Computed values

When WAsF [P-6m2] is calculated with rev-vdW-DF2, the calculated bandgap energy is 0.0 eV.
When Mg2HfSiO6 [R3] (-1.2% uniaxial strain along [0001]) is calculated with HSE06@PBE, the calculated bandgap energy is 6.6 eV.